Calculations on La on Hf's site near the interface of monoclinic HfO2(001) on amorphous SiO2 (0.9 Å into the monoclinic HfO2 from interface 2, at a site bonded to 7 O) with HSE06 (remark: one site in one model; shallow levels aren't counted) yield a stable charge with the Fermi level at the VBM of monoclinic HfO2 of 1 e and a stable charge with the Fermi level at the CBM of monoclinic HfO2 of -1 e.